DFT results

Crystal; Symmetry; System; Theory; Remark; Result
Lu3BC3; Cmcm; -; r2SCAN; -; "colour CIELAB (L*) 64; colour CIELAB (a*) 2; colour CIELAB (b*) 5; colour CIELAB (C*) 5"
TmFe6Sn6; P6/mmm; -; r2SCAN; -; "shear modulus 65.3 GPa; Young's modulus 162 GPa; Poisson ratio 0.24; density 8.94 g/cm³; hydrostatic bulk modulus 105 GPa; universal anisotropy index 0.38"
Rb3Pb2MnF9; P-3m1; -; r2SCAN+U; -; "electron density of states mass 2.0 m_e; effective density of conduction states at 300 K 7.1e+19 per cm³; distance to the next conduction band of its spin 0.18 eV; distance to the conduction bottom of the other spin 0.12 eV; hole mass 1.5 m_e; hole density of states mass 2.8 m_e"
MnPO3F·2H2O; P-1; -; r2SCAN+U+rVV10 shifted to the HSE06 gap; -; "refractive index at long wavelengths 1.57; electronic permittivity 2.47; refractive index at 589 nm 1.58; birefringence at long wavelengths 0.048; birefringence at 589 nm 0.049; Abbe number 76"
Sc3RhGa2AlGe2; Amm2; -; r2SCAN; -; "mean Bader basin volume (Sc) 11.5 Å³; mean Bader basin volume (Rh) 25.3 Å³; mean Bader basin volume (Ga) 16.9 Å³; mean Bader basin volume (Al) 8.8 Å³; mean Bader basin volume (Ge) 26.3 Å³"
Rh3In2Sb; Cmcm; -; r2SCAN; -; "colour CIELAB (L*) 80; colour CIELAB (a*) -1; colour CIELAB (b*) 7; colour CIELAB (C*) 7"
CoCrF5; Immm; -; r2SCAN+U; -; distance to the next valence band of its spin 0.03 eV
Ni2SnGe; Pbcm; Mössbauer signal from 119Sn nuclei; r2SCAN; -; "isomer shift against CaSnO3 or SnO2 (Sn) 1.86 mm/s; quadrupole splitting (Sn) -0.69 mm/s; field gradient Vzz (Sn) 7.43 ×10²¹ V/m²; field gradient's asymmetry (Sn) 0.90"
Sr8Fe3N8; C2/m; -; r2SCAN; metallic, and in good metals electrons carry most of the heat; "bulk over shear modulus 1.82; longitudinal sound speed 5.02 km/s; transverse sound speed 2.83 km/s; mean sound speed 3.15 km/s; Debye temperature 352 K; minimum lattice thermal conductivity 0.84 W/(m K)"
TiNbMn2; P4/mmm; -; r2SCAN; -; "states at the Fermi level per eV per atom of its element (Ti 3d) 0.29; states at the Fermi level per eV per atom of its element (Nb 4d) 0.20; states at the Fermi level per eV per atom of its element (Mn 3d) 0.55"
Na2Pb2US6; C2/m; -; r2SCAN+rVV10; -; bulk modulus 33 GPa
Zr4Rh3Ir; I4/mmm; -; r2SCAN; -; states at the Fermi level 0.83 per eV per atom
K2Cd(SeO3)2; R-3m; -; r2SCAN + SOC; -; "valence spin splitting 0.00 meV; valence spin splitting coefficient α 0.00 eV Å; conduction spin splitting 0.00 meV; conduction spin splitting coefficient α 0.00 eV Å"
CuPu3S6; Cmc2_1; -; r2SCAN; -; "mean Bader charge (Cu) 0.58 e; mean Bader charge (Pu) 1.93 e; mean Bader charge (S) -1.06 e"
CaAu2Bi; Fm-3m; -; r2SCAN; -; bulk modulus 72 GPa
RhCu5Au6; Immm; -; r2SCAN; -; "absorption of a small sphere in water (400 to 700 nm) 22 μm²/μm³; absorption of a small sphere in water (700 to 1350 nm) 3.6 μm²/μm³"
Ba2BiInO6; Pn-3; -; r2SCAN; -; electron effective mass 0.27 electron masses
Rb3UI2Cl6; C2/m; -; r2SCAN+U; -; "band centre from the valence band top (filled shells, I 5p) -0.37 eV; electrons per atom (filled shells, Cl 3p) 5.3; band centre from the valence band top (filled shells, Cl 3p) -3.01 eV"
AuGaS2; Fdd2; -; r2SCAN + SOC; -; "valence spin splitting 54 meV; conduction spin splitting 12 meV; conduction spin splitting coefficient α 0.50 eV Å"
YNi2Al5; Immm; -; r2SCAN; -; formation energy -0.61 eV per atom
Ti4InSb; C2/m; -; r2SCAN; -; magnetic moment 0.00 μB per atom
Sr2Au3Zn4In; P-4m2; -; r2SCAN; -; calculated band gap 0.00 eV
Ti3VC2; Imma; -; r2SCAN; -; "shear modulus 123 GPa; Young's modulus 306 GPa; Poisson ratio 0.24; density 4.81 g/cm³; hydrostatic bulk modulus 199 GPa; universal anisotropy index 0.25"
ZnMn3O7; R-3; -; r2SCAN+U+rVV10; -; "electron mass (in the ab plane) 1.5 m_e; electron mass (along c) 2.1 m_e"